DFT results

La3Au2Si4 (C2/m, no. 12) was studied in r2SCAN, where its distance between nearest silicon atoms equals 2.39 Å, its Au–Si nearest-neighbor distance equals 2.46 Å and its La–Si nearest-neighbor distance equals 3.23 Å.